Simulation summary

We ran r²SCAN with half a core hole on an O atom (of a hydroxyl; neighbours Ga at 2.02 Å (which has 5 O), In at 2.06 Å (5 O); H at 0.981 Å; 0.98 Å from the defect) at interstitial H (charge +1; as a hydroxyl; nearest metals Ga at 2.5 Å, Ga at 2.6 Å, Zn at 2.6 Å, In at 2.7 Å and Ga at 2.9 Å) in low-density non-crystalline InGaZnO4 (mass density 5.24 g/cm³) (1 eV broadening, energy scale calibrated to ZnO's measured peak) (remark: such values missed their lab check; a learned potential made the glass) and found that its oxygen K-edge photoabsorption onset (defined by σ reaching 0.25 Mb) is 532.71 eV, its absorption-weighted mean photon energy ⟨E⟩ at the O K edge from 528 to 548 eV is 540.41 eV, its energy of the 1st of 2 peaks in the oxygen K-edge X-ray absorption spectrum is 534.3 eV and its O K-edge photoabsorption peak location (no. 2 of 2) is 541.0 eV.

We ran LAK with a full core hole on r²SCAN geometries on an O atom (neighbours Ga at 1.91 Å (which has 4 O), In at 2.18 Å (5 O), In at 2.29 Å (6 O), In at 2.36 Å (6 O); 3.76 Å from the defect) at an O vacancy (charge +2; the missing O was bonded to 2 In and 2 Ga; nearest metals In at 2.2 Å, Ga at 2.4 Å, In at 2.5 Å, Ga at 2.6 Å and Ga at 3.4 Å) in amorphous In-Ga oxide (In:Ga = 3:1) (1 eV broadening, energy scale calibrated to ZnO's measured peak) (remark: such values missed their lab check; a learned potential made the glass; includes a lasting rearrangement of the glass) and found that its oxygen K-edge photoabsorption onset (defined by σ reaching 0.25 Mb) is 532.04 eV, its absorption-weighted mean photon energy ⟨E⟩ at the O K edge from 528 to 548 eV is 538.11 eV, its energy of the 1st of 3 peaks in the oxygen K-edge X-ray absorption spectrum is 534.1 eV, its O K-edge photoabsorption peak location (no. 2 of 3) is 536.9 eV and its O K-edge photoabsorption peak location (no. 3 of 3) is 540.5 eV.

We ran r²SCAN with a full core hole on an O atom (neighbours Ga at 1.84 Å (which has 4 O), In at 2.15 Å (5 O), In at 2.18 Å (6 O)) in indium gallium oxide (amorphous, 1 In per 1 Ga) (defect-free, quenched sample 3, 1 eV broadening, energy scale calibrated to ZnO's measured peak) (remark: such values missed their lab check; a learned potential made the glass) and found that its oxygen K-edge photoabsorption onset (defined by σ reaching 0.25 Mb) is 531.42 eV, its absorption-weighted mean photon energy ⟨E⟩ at the O K edge from 528 to 548 eV is 538.41 eV, its energy of the 1st of 3 peaks in the oxygen K-edge X-ray absorption spectrum is 532.8 eV, its O K-edge photoabsorption peak location (no. 2 of 3) is 536.2 eV and its O K-edge photoabsorption peak location (no. 3 of 3) is 541.6 eV.

We ran r²SCAN with a full core hole on an O atom (neighbours In at 2.06 Å (which has 6 O), In at 2.07 Å (6 O), In at 2.10 Å (5 O)) in amorphous phase of In-Ga-Zn-O with 5:1:3 cation stoichiometry (defect-free, quenched sample 4, 1 eV broadening, energy scale calibrated to ZnO's measured peak) (remark: such values missed their lab check; a learned potential made the glass) and found that its oxygen K-edge photoabsorption onset (defined by σ reaching 0.25 Mb) is 531.55 eV, its absorption-weighted mean photon energy ⟨E⟩ at the O K edge from 528 to 548 eV is 538.34 eV, its energy of the 1st of 3 peaks in the oxygen K-edge X-ray absorption spectrum is 533.3 eV, its O K-edge photoabsorption peak location (no. 2 of 3) is 538.0 eV and its O K-edge photoabsorption peak location (no. 3 of 3) is 547.2 eV.

We ran LAK with a full core hole on r²SCAN geometries on an O atom (neighbours Ga at 1.91 Å (which has 5 O), In at 2.05 Å (5 O), In at 2.25 Å (6 O), In at 2.36 Å (6 O)) in amorphous phase of In-Ga-Zn-O with 2:1:1 cation stoichiometry (defect-free, quenched sample 3, 1 eV broadening, energy scale calibrated to ZnO's measured peak) (remark: such values missed their lab check; a learned potential made the glass) and found that its oxygen K-edge photoabsorption onset (defined by σ reaching 0.25 Mb) is 531.31 eV, its absorption-weighted mean photon energy ⟨E⟩ at the O K edge from 528 to 548 eV is 538.97 eV, its energy of the 1st of 4 peaks in the oxygen K-edge X-ray absorption spectrum is 534.8 eV, its O K-edge photoabsorption peak location (no. 2 of 4) is 537.8 eV, its O K-edge photoabsorption peak location (no. 3 of 4) is 539.9 eV and its energy of the 4th of 4 peaks in the oxygen K-edge X-ray absorption spectrum is 547.2 eV.

We ran LAK with a full core hole on r²SCAN geometries on an O atom (neighbours Zn at 2.00 Å (which has 4 O), Zn at 2.01 Å (4 O), In at 2.09 Å (5 O), In at 2.25 Å (6 O)) in indium zinc oxide (amorphous, 1 In per 1 Zn) (defect-free, quenched sample 4, 1 eV broadening, energy scale calibrated to ZnO's measured peak) (remark: such values missed their lab check; a learned potential made the glass) and found that its oxygen K-edge photoabsorption onset (defined by σ reaching 0.25 Mb) is 531.77 eV, its absorption-weighted mean photon energy ⟨E⟩ at the O K edge from 528 to 548 eV is 538.30 eV, its energy of the 1st of 2 peaks in the oxygen K-edge X-ray absorption spectrum is 535.2 eV and its O K-edge photoabsorption peak location (no. 2 of 2) is 538.1 eV.

We ran LAK with a full core hole on r²SCAN geometries on an O atom (neighbours Ga at 1.88 Å (which has 4 O), Ga at 1.88 Å (4 O), Ga at 1.96 Å (5 O)) in Ga2O3 with an amorphous structure (defect-free, quenched sample 2, 1 eV broadening, energy scale calibrated to ZnO's measured peak) (remark: such values missed their lab check; a learned potential made the glass) and found that its oxygen K-edge photoabsorption onset (defined by σ reaching 0.25 Mb) is 533.05 eV, its absorption-weighted mean photon energy ⟨E⟩ at the O K edge from 528 to 548 eV is 538.77 eV, its energy of the 1st of 2 peaks in the oxygen K-edge X-ray absorption spectrum is 534.6 eV and its O K-edge photoabsorption peak location (no. 2 of 2) is 538.7 eV.

We ran r²SCAN with half a core hole on an O atom (neighbours Ga at 1.95 Å (which has 4 O), In at 2.15 Å (5 O), In at 2.18 Å (5 O), In at 2.25 Å (6 O)) in amorphous In-Ga-Zn oxide (In:Ga:Zn = 3:1:1) (defect-free, quenched sample 4, 1 eV broadening, energy scale calibrated to ZnO's measured peak) (remark: such values missed their lab check; a learned potential made the glass) and found that its oxygen K-edge photoabsorption onset (defined by σ reaching 0.25 Mb) is 532.04 eV, its absorption-weighted mean photon energy ⟨E⟩ at the O K edge from 528 to 548 eV is 538.77 eV, its energy of the 1st of 3 peaks in the oxygen K-edge X-ray absorption spectrum is 533.6 eV, its O K-edge photoabsorption peak location (no. 2 of 3) is 538.2 eV and its O K-edge photoabsorption peak location (no. 3 of 3) is 540.3 eV.

We ran r²SCAN with a full core hole on an O atom (neighbours Zn at 2.01 Å (which has 4 O), In at 2.14 Å (5 O), In at 2.23 Å (5 O), In at 2.32 Å (6 O)) in amorphous phase of In-Ga-Zn-O with 5:1:6 cation stoichiometry (defect-free, quenched sample 4, 1 eV broadening, energy scale calibrated to ZnO's measured peak) (remark: such values missed their lab check; a learned potential made the glass) and found that its oxygen K-edge photoabsorption onset (defined by σ reaching 0.25 Mb) is 531.41 eV, its absorption-weighted mean photon energy ⟨E⟩ at the O K edge from 528 to 548 eV is 538.09 eV, its energy of the 1st of 2 peaks in the oxygen K-edge X-ray absorption spectrum is 533.5 eV and its O K-edge photoabsorption peak location (no. 2 of 2) is 538.0 eV.

We ran r²SCAN with half a core hole on an O atom (neighbours Ga at 1.81 Å (which has 4 O), In at 2.01 Å (4 O), Zn at 2.02 Å (4 O); 1.88 Å from the defect) at an O vacancy (charge +2; the missing O was bonded to 2 In, 1 Ga and 1 Zn; nearest metals Ga at 2.1 Å, Zn at 2.4 Å, In at 2.4 Å, In at 2.6 Å and Ga at 3.2 Å) in amorphous phase of In-Ga-Zn-O with 2:1:2 cation stoichiometry (1 eV broadening, energy scale calibrated to ZnO's measured peak) (remark: such values missed their lab check; a learned potential made the glass) and found that its oxygen K-edge photoabsorption onset (defined by σ reaching 0.25 Mb) is 531.60 eV, its absorption-weighted mean photon energy ⟨E⟩ at the O K edge from 528 to 548 eV is 538.89 eV, its energy of the 1st of 4 peaks in the oxygen K-edge X-ray absorption spectrum is 535.2 eV, its O K-edge photoabsorption peak location (no. 2 of 4) is 537.2 eV, its O K-edge photoabsorption peak location (no. 3 of 4) is 539.1 eV and its energy of the 4th of 4 peaks in the oxygen K-edge X-ray absorption spectrum is 544.5 eV.

When an O atom (neighbours Ga at 1.80 Å (which has 4 O), Ga at 1.84 Å (4 O), Zn at 2.07 Å (4 O)) in amorphous phase of In-Ga-Zn-O with 1:1:2 cation stoichiometry (defect-free, quenched sample 2, 1 eV broadening, energy scale calibrated to ZnO's measured peak) is calculated with r²SCAN with a full core hole (remark: such values missed their lab check; a learned potential made the glass), the oxygen K-edge photoabsorption onset (defined by σ reaching 0.25 Mb) is 532.55 eV, the absorption-weighted mean photon energy ⟨E⟩ at the O K edge from 528 to 548 eV is 538.59 eV, the energy of the 1st of 3 peaks in the oxygen K-edge X-ray absorption spectrum is 534.5 eV, the O K-edge photoabsorption peak location (no. 2 of 3) is 536.4 eV and the O K-edge photoabsorption peak location (no. 3 of 3) is 539.4 eV.

When an O atom (neighbours Ga at 1.83 Å (which has 4 O), In at 2.10 Å (6 O), In at 2.14 Å (5 O)) in amorphous phase of In-Ga-Zn-O with 1:2:1 cation stoichiometry (defect-free, quenched sample 4, 1 eV broadening, energy scale calibrated to ZnO's measured peak) is calculated with r²SCAN with a full core hole (remark: such values missed their lab check; a learned potential made the glass), the oxygen K-edge photoabsorption onset (defined by σ reaching 0.25 Mb) is 531.94 eV, the absorption-weighted mean photon energy ⟨E⟩ at the O K edge from 528 to 548 eV is 538.62 eV, the energy of the 1st of 4 peaks in the oxygen K-edge X-ray absorption spectrum is 533.3 eV, the O K-edge photoabsorption peak location (no. 2 of 4) is 539.4 eV, the O K-edge photoabsorption peak location (no. 3 of 4) is 543.6 eV and the energy of the 4th of 4 peaks in the oxygen K-edge X-ray absorption spectrum is 546.3 eV.

When the O atom (of those within 4 Å) whose 1s level changes most at an O vacancy (charge +2) in amorphous In2O3 is calculated with r²SCAN with half a core hole (remark: such values missed their lab check; a learned potential made the glass; some sites aren't minima in HSE06; some sites include a lasting rearrangement of the glass), the O K-edge XAS onset energy averaged over 16 sites (at a cross section of 0.25 Mb, broadened by 1 eV, aligned to the experimental ZnO peak) is 531.06 eV, the min E_onset of the O K edge (16 sites, σ_abs = 0.25 Mb, broadening 1 eV, aligned to exp. ZnO peak) is 530.34 eV, the maximum O K-edge absorption onset over 16 sites (cross-section threshold 0.25 Mb, 1 eV broadening, calibrated to the measured ZnO peak) is 531.99 eV, the 1σ dispersion in the onset position of the oxygen K absorption edge over 16 sites is 0.42 eV, the average K-edge X-ray absorption threshold of the 9 oxygen sites bound to 3 In, taken where the cross section reaches 0.25 Mb with 1 eV broadening and calibration against the measured peak of ZnO is 530.93 eV and the average K-edge X-ray absorption threshold of the 7 oxygen sites bound to 4 In, taken where the cross section reaches 0.25 Mb with 1 eV broadening and calibration against the measured peak of ZnO is 531.23 eV.

When an O atom (neighbours Zn at 1.94 Å (which has 4 O), Zn at 2.01 Å (4 O), Zn at 2.03 Å (4 O), In at 2.06 Å (5 O)) in indium zinc oxide (amorphous, 1 In per 3 Zn) (defect-free, quenched sample 3, rearranged to a lower form, 1 eV broadening, energy scale calibrated to ZnO's measured peak) is calculated with r²SCAN with half a core hole (remark: such values missed their lab check; a learned potential made the glass), the oxygen K-edge photoabsorption onset (defined by σ reaching 0.25 Mb) is 531.47 eV, the absorption-weighted mean photon energy ⟨E⟩ at the O K edge from 528 to 548 eV is 539.04 eV, the energy of the 1st of 4 peaks in the oxygen K-edge X-ray absorption spectrum is 534.8 eV, the O K-edge photoabsorption peak location (no. 2 of 4) is 536.8 eV, the O K-edge photoabsorption peak location (no. 3 of 4) is 538.9 eV and the energy of the 4th of 4 peaks in the oxygen K-edge X-ray absorption spectrum is 542.8 eV.

We ran r²SCAN with half a core hole on an O atom (neighbours Zn at 1.92 Å (which has 4 O), In at 2.07 Å (6 O), In at 2.11 Å (6 O)) in amorphous In-Ga-Zn oxide (In:Ga:Zn = 10:1:1) (defect-free, quenched sample 3, 1 eV broadening, energy scale calibrated to ZnO's measured peak) (remark: such values missed their lab check; a learned potential made the glass) and found that its oxygen K-edge photoabsorption onset (defined by σ reaching 0.25 Mb) is 530.77 eV, its absorption-weighted mean photon energy ⟨E⟩ at the O K edge from 528 to 548 eV is 538.64 eV, its energy of the 1st of 5 peaks in the oxygen K-edge X-ray absorption spectrum is 532.9 eV, its O K-edge photoabsorption peak location (no. 2 of 5) is 535.4 eV, its O K-edge photoabsorption peak location (no. 3 of 5) is 538.2 eV and its energy of the 4th of 5 peaks in the oxygen K-edge X-ray absorption spectrum is 541.0 eV.

We ran r²SCAN with a full core hole on an O atom (neighbours Ga at 1.83 Å (which has 5 O), In at 2.08 Å (5 O), In at 2.11 Å (6 O)) in amorphous phase of In-Ga-Zn-O with 3:1:2 cation stoichiometry (defect-free, quenched sample 2, 1 eV broadening, energy scale calibrated to ZnO's measured peak) (remark: such values missed their lab check; a learned potential made the glass) and found that its oxygen K-edge photoabsorption onset (defined by σ reaching 0.25 Mb) is 532.25 eV, its absorption-weighted mean photon energy ⟨E⟩ at the O K edge from 528 to 548 eV is 538.96 eV, its energy of the 1st of 4 peaks in the oxygen K-edge X-ray absorption spectrum is 534.1 eV, its O K-edge photoabsorption peak location (no. 2 of 4) is 536.3 eV, its O K-edge photoabsorption peak location (no. 3 of 4) is 540.7 eV and its energy of the 4th of 4 peaks in the oxygen K-edge X-ray absorption spectrum is 545.0 eV.

We ran r²SCAN with a full core hole on an O atom (neighbours Zn at 2.02 Å (which has 5 O), In at 2.15 Å (6 O), In at 2.17 Å (6 O), In at 2.20 Å (5 O)) in amorphous In-Ga-Zn oxide (In:Ga:Zn = 4:1:1) (defect-free, quenched sample 4, rearranged to a lower form, 1 eV broadening, energy scale calibrated to ZnO's measured peak) (remark: such values missed their lab check; a learned potential made the glass) and found that its oxygen K-edge photoabsorption onset (defined by σ reaching 0.25 Mb) is 531.96 eV, its absorption-weighted mean photon energy ⟨E⟩ at the O K edge from 528 to 548 eV is 538.42 eV, its energy of the 1st of 2 peaks in the oxygen K-edge X-ray absorption spectrum is 534.9 eV and its O K-edge photoabsorption peak location (no. 2 of 2) is 537.1 eV.

When an O atom (neighbours Zn at 1.87 Å (which has 4 O), Zn at 1.99 Å (4 O), In at 2.03 Å (4 O)) in amorphous phase of In-Ga-Zn-O with 4:2:3 cation stoichiometry (defect-free, quenched sample 3, 1 eV broadening, energy scale calibrated to ZnO's measured peak) is calculated with LAK with a full core hole on r²SCAN geometries (remark: such values missed their lab check; a learned potential made the glass), the oxygen K-edge photoabsorption onset (defined by σ reaching 0.25 Mb) is 530.90 eV, the absorption-weighted mean photon energy ⟨E⟩ at the O K edge from 528 to 548 eV is 538.47 eV, the energy of the 1st of 4 peaks in the oxygen K-edge X-ray absorption spectrum is 534.1 eV, the O K-edge photoabsorption peak location (no. 2 of 4) is 536.1 eV, the O K-edge photoabsorption peak location (no. 3 of 4) is 538.2 eV and the energy of the 4th of 4 peaks in the oxygen K-edge X-ray absorption spectrum is 545.9 eV.

When a hydroxyl's O at interstitial H (charge +1) in amorphous In-Ga-Zn oxide (In:Ga:Zn = 1:3:2) is calculated with r²SCAN with half a core hole (remark: such values missed their lab check; a learned potential made the glass), the O K-edge XAS onset energy averaged over 16 sites (at a cross section of 0.25 Mb, broadened by 1 eV, aligned to the experimental ZnO peak) is 533.80 eV, the min E_onset of the O K edge (16 sites, σ_abs = 0.25 Mb, broadening 1 eV, aligned to exp. ZnO peak) is 533.06 eV, the maximum O K-edge absorption onset over 16 sites (cross-section threshold 0.25 Mb, 1 eV broadening, calibrated to the measured ZnO peak) is 534.55 eV, the 1σ dispersion in the onset position of the oxygen K absorption edge over 16 sites is 0.50 eV, the O K-edge XAS centroid (528–548 eV, 1 eV broadening, calibrated to the measured ZnO peak, averaged over 16 sites) is 540.18 eV and the center of gravity of the O K-edge absorption spectrum between 528 and 548 eV (broadened by 1 eV, calibrated against the measured peak of ZnO, lowest of 16 sites) is 539.73 eV.

We ran r²SCAN with half a core hole on an O atom (neighbours Ga at 1.88 Å (which has 4 O), Zn at 1.96 Å (4 O), In at 2.06 Å (6 O)) in amorphous phase of In-Ga-Zn-O with 2:2:1 cation stoichiometry (defect-free, quenched sample 4, 1 eV broadening, energy scale calibrated to ZnO's measured peak) (remark: such values missed their lab check; a learned potential made the glass) and found that its oxygen K-edge photoabsorption onset (defined by σ reaching 0.25 Mb) is 531.48 eV, its absorption-weighted mean photon energy ⟨E⟩ at the O K edge from 528 to 548 eV is 538.80 eV, its energy of the 1st of 3 peaks in the oxygen K-edge X-ray absorption spectrum is 536.8 eV, its O K-edge photoabsorption peak location (no. 2 of 3) is 539.9 eV and its O K-edge photoabsorption peak location (no. 3 of 3) is 545.2 eV.